Computed values

MgV5Ru6 (Immm) / DFT (PBEsol) / ΘD (elastic) 481.4 K
Sr2ZnPBi (P21/m) / DFT (PBEsol) / ΘD (elastic) 203.2 K
Ca2Ni2Zn (Immm, #71) / DFT (PBEsol) / ΘD (elastic) 324.0 K
ordered MnGaAl0.5In0.5 (Amm2, #38) / MACE-MPA-0 (machine-learned potential) / ΘD (elastic) 363.3 K
Hf2ZrIrAu2Al3 (Amm2, #38) / DFT (PBEsol) / ΘD (elastic) 320.8 K
CoPdZrSi2 (F222, #22) / PET-OMat-S (machine-learned potential) / ΘD (elastic) 436.9 K
Zr4C3O (Cmmm, #65) / BEEF-vdW / ΘD (elastic) 669.5 K
Zr4WGe3 (I4/mcm, #140) / DFT (PBEsol) / ΘD (elastic) 378.8 K
ordered Cs0.2Rb0.8I (Immm, #71) / DFT (PBEsol) / ΘD (elastic) 105.8 K / directional harmonic mean hole mass ⟨1/mh*⟩⁻¹ 1.076 mₑ
Y3Zn (Cmmm, #65) / hybrid DFT (HSE06) / ΘD (elastic) 270.8 K
Mg2Pd5Ag5 (C2/m, #12) / SevenNet-l3i5 (machine-learned potential) / ΘD (elastic) 236.2 K
ScAsO4 (Cmcm, #63) / GAM / ΘD (elastic) 499.0 K
Sc3NiZn2 (P2/m, #10) / DFT (r2SCAN) / ΘD (elastic) 383.9 K
InGaNAs (Cm, #8) / PET-OMAD-S (machine-learned potential) / ΘD (elastic) 310.9 K
Ba2In3Bi2 (C2/m) / DFT (PBEsol) / ΘD (elastic) 130.4 K
V2CS (R-3m, #166) / DFT (PBEsol) / ΘD (elastic) 706.6 K